Computed values

Ba3S2Se [P-3m1] / DFT (LDA) / electron band mass 0.40 mₑ
Pb2SnSiAs4 [I-4] / DFT-PBEsol (remark: doubtful: it relaxed to a cell whose proportions differ from the given one's by over 8%; without LO-TO splitting) / top zone-centre optical mode 385 cm-1
La2RuAlO6 [R-3] / r²SCAN+SOC / net spin moment 0.10 μ_B/atom
Pd4S [P-421c], -1% uniaxial strain along [110] / SevenNet-l3i5 (machine-learned potential) / mean atomic volume 15.3 Å³ per atom
CrCuSi2Te6 [R3] / DFT (LDA) (remark: doubtful: it relaxed to a cell whose proportions differ from the given one's by over 8%) / formation energy 0.05 eV/atom
ZrTi3Ta4Si4 [Amm2] / r²SCAN+SOC (remark: doubtful: the cell and its end members may not have kept one structure) / mixing enthalpy with respect to I4/mmm ZrTaSi and I4/mmm TiTaSi 15.20 meV/atom
NaMgAsO4 [I-4] / r²SCAN+D3(BJ)-ATM (remark: without LO-TO splitting) / top zone-centre optical mode 853 cm-1
PbCd5Te3S3 [P1] / DFT-r2SCAN / reciprocal of the direction-averaged inverse hole effective mass 0.888 mₑ / arithmetic mean of the Voigt and Reuss shear moduli 12.18 GPa / E_Hill 33.40 GPa / highest Γ-point phonon frequency of the simulation cell 287.6 cm-1 / mixing enthalpy with respect to R3 PbCd5S6 and R3 PbCd5Te6 -4.746 meV/atom / VRH Poisson's ratio 0.371